Relaxed structures from a DFT study of cyclo[CH2CH2CH2CHCH] adsorbed on Al/Cu-terminated η2-CuAl(001) (axes b < c < a)

They can include metastable forms and reference structures, such as a clean host or a free molecule. Learned potentials proposed many of the starting structures, and made any amorphous part.

A slab (Al60C5Cu55H8), relaxed in rev-vdW-DF2 with the first 80 atoms held:
128
Lattice="11.861 0 0 -5.7262 10.3872 0 0 0 30" pbc="T T F"
Al 3.222 1.439 6
Cu 5.719 1.651 6.026
Al -0.295 3.516 6
Cu 2.202 3.728 6.026
Al 8.048 5.594 6
Cu -1.315 5.806 6.026
Al 4.531 7.671 6
Cu 7.028 7.883 6.026
Al 1.013 9.749 6
Cu 3.511 9.961 6.026
Al 8.217 1.863 6.053
Al 4.699 3.94 6.053
Al 1.182 6.018 6.053
Al -2.335 8.095 6.053
Al 6.008 10.173 6.053
Cu 1.074 1.818 7.314
Cu 9.417 3.895 7.314
Cu 5.9 5.973 7.314
Cu 2.382 8.05 7.314
Cu -1.135 10.128 7.314
Cu 10.333 1.429 7.399
Cu 6.815 3.507 7.399
Cu 3.298 5.584 7.399
Cu -0.219 7.662 7.399
Cu -3.737 9.739 7.399
Al 5.745 1.694 8.638
Al 2.228 3.772 8.638
Al -1.29 5.849 8.638
Al 7.054 7.926 8.638
Al 3.536 10.004 8.638
Al 2.954 0.985 8.86
Al -0.563 3.063 8.86
Al 7.78 5.14 8.86
Al 4.263 7.217 8.86
Al 0.745 9.295 8.86
Al 0.163 0.276 9.083
Al 8.507 2.353 9.083
Al 4.989 4.431 9.083
Al 1.472 6.508 9.083
Al -2.046 8.586 9.083
Cu 7.436 0.541 10.321
Cu 3.919 2.618 10.321
Cu 0.401 4.696 10.321
Cu -3.116 6.773 10.321
Cu 5.227 8.851 10.321
Cu 4.834 0.152 10.406
Cu 1.317 2.229 10.406
Cu -2.201 4.307 10.406
Cu 6.143 6.384 10.406
Cu 2.625 8.462 10.406
Al 9.552 0.107 11.668
Cu 0.189 0.319 11.694
Al 2.686 0.531 11.72
Al 6.035 2.185 11.668
Cu 8.532 2.397 11.694
Al -0.832 2.608 11.72
Al 2.517 4.262 11.668
Cu 5.015 4.474 11.694
Al 7.512 4.686 11.72
Al -1 6.34 11.668
Cu 1.497 6.551 11.694
Al 3.995 6.763 11.72
Al -4.518 8.417 11.668
Cu -2.02 8.629 11.694
Al 0.477 8.841 11.72
Cu 7.404 0.486 12.982
Cu 3.886 2.564 12.982
Cu 0.369 4.641 12.982
Cu -3.148 6.718 12.982
Cu 5.195 8.796 12.982
Cu 4.802 0.097 13.067
Cu 1.284 2.175 13.067
Cu -2.233 4.252 13.067
Cu 6.111 6.33 13.067
Cu 2.593 8.407 13.067
Al 0.214 0.362 14.305
Al 8.557 2.44 14.305
Al 5.04 4.517 14.305
Al 1.523 6.595 14.305
Al -1.995 8.672 14.305
Al 2.266 3.864 14.506
Al -1.256 5.92 14.53
Al 7.09 7.993 14.53
Al 3.575 10.07 14.528
Al 5.77 1.698 14.603
Al 2.943 1.028 14.719
Al 7.805 5.192 14.731
Al 0.804 9.313 14.743
Al -0.54 3.112 14.751
Al 4.292 7.255 14.757
Cu 6.713 3.402 15.999
Cu 10.252 1.287 16.065
Cu 4.164 3.012 16.053
Cu 3.257 5.417 16.091
Cu -0.308 7.53 16.07
Cu -3.82 9.589 16.07
Cu 7.672 0.991 16.18
Cu 0.653 5.131 16.16
Cu -2.863 7.222 16.187
Cu 5.48 9.266 16.177
Al 0.589 0.985 17.118
Al 8.899 3.057 17.101
Al 1.89 7.209 17.11
Al -1.587 9.37 17.116
Cu 3.05 1.15 17.201
Cu 7.857 5.267 17.214
Cu 0.835 9.479 17.241
Cu -0.472 3.214 17.253
Al 2.026 3.397 17.267
Al -1.531 5.457 17.296
Cu 4.339 7.323 17.263
Al 6.755 7.419 17.251
Al 3.301 9.614 17.304
Al 5.584 1.504 17.621
Al 5.302 4.88 17.595
H 2.948 3.938 19.28
C 5.816 2.499 19.383
C 5.184 3.919 19.383
H 6.914 2.558 19.507
H 3.151 1.664 19.757
C 3.779 3.736 20.008
H 5.779 4.568 20.057
C 3.694 2.277 20.505
H 5.229 0.696 20.557
C 5.147 1.797 20.577
H 3.606 4.463 20.816
H 5.607 2.141 21.522
H 3.15 2.177 21.456

A slab (Al60C5Cu55H8), relaxed in rev-vdW-DF2 with the first 80 atoms held:
128
Lattice="11.861 0 0 -5.7262 10.3872 0 0 0 30" pbc="T T F"
Al 3.222 1.439 6
Cu 5.719 1.651 6.026
Al -0.295 3.516 6
Cu 2.202 3.728 6.026
Al 8.048 5.594 6
Cu -1.315 5.806 6.026
Al 4.531 7.671 6
Cu 7.028 7.883 6.026
Al 1.013 9.749 6
Cu 3.511 9.961 6.026
Al 8.217 1.863 6.053
Al 4.699 3.94 6.053
Al 1.182 6.018 6.053
Al -2.335 8.095 6.053
Al 6.008 10.173 6.053
Cu 1.074 1.818 7.314
Cu 9.417 3.895 7.314
Cu 5.9 5.973 7.314
Cu 2.382 8.05 7.314
Cu -1.135 10.128 7.314
Cu 10.333 1.429 7.399
Cu 6.815 3.507 7.399
Cu 3.298 5.584 7.399
Cu -0.219 7.662 7.399
Cu -3.737 9.739 7.399
Al 5.745 1.694 8.638
Al 2.228 3.772 8.638
Al -1.29 5.849 8.638
Al 7.054 7.926 8.638
Al 3.536 10.004 8.638
Al 2.954 0.985 8.86
Al -0.563 3.063 8.86
Al 7.78 5.14 8.86
Al 4.263 7.217 8.86
Al 0.745 9.295 8.86
Al 0.163 0.276 9.083
Al 8.507 2.353 9.083
Al 4.989 4.431 9.083
Al 1.472 6.508 9.083
Al -2.046 8.586 9.083
Cu 7.436 0.541 10.321
Cu 3.919 2.618 10.321
Cu 0.401 4.696 10.321
Cu -3.116 6.773 10.321
Cu 5.227 8.851 10.321
Cu 4.834 0.152 10.406
Cu 1.317 2.229 10.406
Cu -2.201 4.307 10.406
Cu 6.143 6.384 10.406
Cu 2.625 8.462 10.406
Al 9.552 0.107 11.668
Cu 0.189 0.319 11.694
Al 2.686 0.531 11.72
Al 6.035 2.185 11.668
Cu 8.532 2.397 11.694
Al -0.832 2.608 11.72
Al 2.517 4.262 11.668
Cu 5.015 4.474 11.694
Al 7.512 4.686 11.72
Al -1 6.34 11.668
Cu 1.497 6.551 11.694
Al 3.995 6.763 11.72
Al -4.518 8.417 11.668
Cu -2.02 8.629 11.694
Al 0.477 8.841 11.72
Cu 7.404 0.486 12.982
Cu 3.886 2.564 12.982
Cu 0.369 4.641 12.982
Cu -3.148 6.718 12.982
Cu 5.195 8.796 12.982
Cu 4.802 0.097 13.067
Cu 1.284 2.175 13.067
Cu -2.233 4.252 13.067
Cu 6.111 6.33 13.067
Cu 2.593 8.407 13.067
Al 0.214 0.362 14.305
Al 8.557 2.44 14.305
Al 5.04 4.517 14.305
Al 1.523 6.595 14.305
Al -1.995 8.672 14.305
Al 5.789 1.757 14.533
Al 2.286 3.845 14.516
Al 7.094 7.993 14.527
Al 3.578 10.07 14.525
Al -1.296 5.876 14.597
Al -0.517 3.073 14.721
Al 7.769 5.201 14.742
Al 0.779 9.34 14.727
Al 2.984 1.031 14.752
Al 4.281 7.26 14.758
Cu -0.264 7.523 16.003
Cu 10.241 1.284 16.068
Cu 6.741 3.369 16.071
Cu 0.625 5.1 16.052
Cu 3.169 5.467 16.096
Cu -3.821 9.598 16.066
Cu 7.706 0.986 16.186
Cu 4.172 3.052 16.162
Cu -2.839 7.197 16.173
Cu 5.47 9.271 16.17
Al 0.577 0.99 17.113
Al 8.975 3.137 17.114
Al 5.399 5.139 17.109
Al -1.629 9.255 17.129
Cu -0.462 3.223 17.201
Cu 7.897 5.31 17.239
Cu 0.814 9.435 17.203
Al 3.237 9.501 17.239
Cu 3.041 1.136 17.254
Al 5.513 1.297 17.294
Al 1.99 3.418 17.288
Cu 4.314 7.339 17.264
Al 6.826 7.535 17.303
Al -1.378 5.621 17.61
Al 1.705 6.995 17.594
C -0.61 6.192 19.392
C 0.906 6.592 19.415
H -1.558 8.175 19.37
H 1.492 5.761 19.847
H 1.063 8.774 19.75
H -0.748 5.281 20.009
C -1.341 7.346 20.09
C 0.989 7.838 20.343
H -2.313 7.048 20.514
H 1.879 7.815 20.991
C -0.334 7.869 21.121
H -0.584 8.868 21.511
H -0.294 7.171 21.975

A slab (Al60C5Cu55H8), relaxed in rev-vdW-DF2 with the first 80 atoms held:
128
Lattice="11.861 0 0 -5.7262 10.3872 0 0 0 30" pbc="T T F"
Al 3.222 1.439 6
Cu 5.719 1.651 6.026
Al -0.295 3.516 6
Cu 2.202 3.728 6.026
Al 8.048 5.594 6
Cu -1.315 5.806 6.026
Al 4.531 7.671 6
Cu 7.028 7.883 6.026
Al 1.013 9.749 6
Cu 3.511 9.961 6.026
Al 8.217 1.863 6.053
Al 4.699 3.94 6.053
Al 1.182 6.018 6.053
Al -2.335 8.095 6.053
Al 6.008 10.173 6.053
Cu 1.074 1.818 7.314
Cu 9.417 3.895 7.314
Cu 5.9 5.973 7.314
Cu 2.382 8.05 7.314
Cu -1.135 10.128 7.314
Cu 10.333 1.429 7.399
Cu 6.815 3.507 7.399
Cu 3.298 5.584 7.399
Cu -0.219 7.662 7.399
Cu -3.737 9.739 7.399
Al 5.745 1.694 8.638
Al 2.228 3.772 8.638
Al -1.29 5.849 8.638
Al 7.054 7.926 8.638
Al 3.536 10.004 8.638
Al 2.954 0.985 8.86
Al -0.563 3.063 8.86
Al 7.78 5.14 8.86
Al 4.263 7.217 8.86
Al 0.745 9.295 8.86
Al 0.163 0.276 9.083
Al 8.507 2.353 9.083
Al 4.989 4.431 9.083
Al 1.472 6.508 9.083
Al -2.046 8.586 9.083
Cu 7.436 0.541 10.321
Cu 3.919 2.618 10.321
Cu 0.401 4.696 10.321
Cu -3.116 6.773 10.321
Cu 5.227 8.851 10.321
Cu 4.834 0.152 10.406
Cu 1.317 2.229 10.406
Cu -2.201 4.307 10.406
Cu 6.143 6.384 10.406
Cu 2.625 8.462 10.406
Al 9.552 0.107 11.668
Cu 0.189 0.319 11.694
Al 2.686 0.531 11.72
Al 6.035 2.185 11.668
Cu 8.532 2.397 11.694
Al -0.832 2.608 11.72
Al 2.517 4.262 11.668
Cu 5.015 4.474 11.694
Al 7.512 4.686 11.72
Al -1 6.34 11.668
Cu 1.497 6.551 11.694
Al 3.995 6.763 11.72
Al -4.518 8.417 11.668
Cu -2.02 8.629 11.694
Al 0.477 8.841 11.72
Cu 7.404 0.486 12.982
Cu 3.886 2.564 12.982
Cu 0.369 4.641 12.982
Cu -3.148 6.718 12.982
Cu 5.195 8.796 12.982
Cu 4.802 0.097 13.067
Cu 1.284 2.175 13.067
Cu -2.233 4.252 13.067
Cu 6.111 6.33 13.067
Cu 2.593 8.407 13.067
Al 0.214 0.362 14.305
Al 8.557 2.44 14.305
Al 5.04 4.517 14.305
Al 1.523 6.595 14.305
Al -1.995 8.672 14.305
Al 5.78 1.765 14.531
Al 2.264 3.839 14.528
Al -1.251 5.917 14.528
Al 3.574 10.092 14.513
Al 7.079 7.93 14.603
Al 2.979 1.036 14.729
Al 7.84 5.16 14.746
Al 4.252 7.261 14.717
Al -0.535 3.099 14.755
Al 0.77 9.344 14.751
Cu -3.836 9.633 16.001
Cu 10.291 1.262 16.093
Cu 6.729 3.376 16.072
Cu 3.213 5.434 16.068
Cu -0.3 7.521 16.062
Cu 5.475 9.243 16.057
Cu 7.692 0.975 16.165
Cu 4.175 3.069 16.185
Cu 0.653 5.113 16.173
Cu -2.878 7.226 16.185
Al 8.926 3.056 17.112
Al 5.449 5.222 17.109
Al 1.894 7.216 17.118
Al -1.655 9.284 17.112
Cu 3.039 1.114 17.208
Al 1.932 3.268 17.247
Cu 7.869 5.329 17.244
Cu 4.35 7.384 17.194
Al 5.507 1.302 17.294
Cu -0.485 3.171 17.259
Al -1.524 5.46 17.303
Cu 0.837 9.446 17.254
Al 3.339 9.628 17.284
Al 0.481 0.725 17.58
Al 6.903 7.75 17.628
C 6.923 8.685 19.427
C -5.306 10.209 19.39
H 4.362 10.132 19.513
H 5.076 7.545 19.844
H -3.913 8.568 19.822
H 1.197 0.382 19.949
C 5.241 10.324 20.176
C 5.902 8.034 20.4
H 10.81 0.938 20.607
H 6.363 7.252 21.023
C 5.309 9.195 21.212
H 4.333 8.954 21.662
H 5.997 9.485 22.024

A slab (Al60C5Cu55H8), relaxed in rev-vdW-DF2 with the first 80 atoms held:
128
Lattice="11.861 0 0 -5.7262 10.3872 0 0 0 30" pbc="T T F"
Al 3.222 1.439 6
Cu 5.719 1.651 6.026
Al -0.295 3.516 6
Cu 2.202 3.728 6.026
Al 8.048 5.594 6
Cu -1.315 5.806 6.026
Al 4.531 7.671 6
Cu 7.028 7.883 6.026
Al 1.013 9.749 6
Cu 3.511 9.961 6.026
Al 8.217 1.863 6.053
Al 4.699 3.94 6.053
Al 1.182 6.018 6.053
Al -2.335 8.095 6.053
Al 6.008 10.173 6.053
Cu 1.074 1.818 7.314
Cu 9.417 3.895 7.314
Cu 5.9 5.973 7.314
Cu 2.382 8.05 7.314
Cu -1.135 10.128 7.314
Cu 10.333 1.429 7.399
Cu 6.815 3.507 7.399
Cu 3.298 5.584 7.399
Cu -0.219 7.662 7.399
Cu -3.737 9.739 7.399
Al 5.745 1.694 8.638
Al 2.228 3.772 8.638
Al -1.29 5.849 8.638
Al 7.054 7.926 8.638
Al 3.536 10.004 8.638
Al 2.954 0.985 8.86
Al -0.563 3.063 8.86
Al 7.78 5.14 8.86
Al 4.263 7.217 8.86
Al 0.745 9.295 8.86
Al 0.163 0.276 9.083
Al 8.507 2.353 9.083
Al 4.989 4.431 9.083
Al 1.472 6.508 9.083
Al -2.046 8.586 9.083
Cu 7.436 0.541 10.321
Cu 3.919 2.618 10.321
Cu 0.401 4.696 10.321
Cu -3.116 6.773 10.321
Cu 5.227 8.851 10.321
Cu 4.834 0.152 10.406
Cu 1.317 2.229 10.406
Cu -2.201 4.307 10.406
Cu 6.143 6.384 10.406
Cu 2.625 8.462 10.406
Al 9.552 0.107 11.668
Cu 0.189 0.319 11.694
Al 2.686 0.531 11.72
Al 6.035 2.185 11.668
Cu 8.532 2.397 11.694
Al -0.832 2.608 11.72
Al 2.517 4.262 11.668
Cu 5.015 4.474 11.694
Al 7.512 4.686 11.72
Al -1 6.34 11.668
Cu 1.497 6.551 11.694
Al 3.995 6.763 11.72
Al -4.518 8.417 11.668
Cu -2.02 8.629 11.694
Al 0.477 8.841 11.72
Cu 7.404 0.486 12.982
Cu 3.886 2.564 12.982
Cu 0.369 4.641 12.982
Cu -3.148 6.718 12.982
Cu 5.195 8.796 12.982
Cu 4.802 0.097 13.067
Cu 1.284 2.175 13.067
Cu -2.233 4.252 13.067
Cu 6.111 6.33 13.067
Cu 2.593 8.407 13.067
Al 0.214 0.362 14.305
Al 8.557 2.44 14.305
Al 5.04 4.517 14.305
Al 1.523 6.595 14.305
Al -1.995 8.672 14.305
Al 2.268 3.862 14.513
Al -1.256 5.92 14.533
Al 7.091 7.995 14.525
Al 3.573 10.074 14.527
Al 5.772 1.696 14.605
Al 2.944 1.027 14.713
Al 7.8 5.189 14.724
Al 0.807 9.319 14.75
Al -0.537 3.112 14.752
Al 4.291 7.254 14.759
Cu 6.714 3.401 16.004
Cu 10.251 1.289 16.061
Cu 4.169 3.01 16.064
Cu 3.258 5.415 16.103
Cu -0.302 7.532 16.071
Cu -3.822 9.588 16.064
Cu 7.672 1.001 16.2
Cu 0.66 5.131 16.164
Cu -2.855 7.228 16.184
Cu 5.476 9.267 16.168
Al 0.583 0.981 17.117
Al 8.9 3.053 17.11
Al 1.893 7.215 17.113
Al -1.584 9.377 17.106
Cu 3.037 1.145 17.183
Cu 7.876 5.274 17.194
Al 6.76 7.427 17.243
Cu -0.471 3.213 17.255
Al 2.029 3.392 17.276
Al -1.522 5.46 17.297
Cu 4.345 7.324 17.266
Cu 0.833 9.49 17.251
Al 3.303 9.615 17.302
Al 5.59 1.533 17.649
Al 5.307 4.878 17.591
C 5.548 4.02 19.425
C 5.502 2.465 19.46
H 3.523 1.41 19.639
H 2.788 3.673 19.599
H 6.574 4.368 19.649
H 6.361 2.081 20.039
C 4.177 2.106 20.206
H 4.193 5.51 20.385
C 3.454 3.437 20.462
C 4.567 4.481 20.52
H 4.401 1.598 21.159
H 2.806 3.419 21.351
H 5.053 4.439 21.513
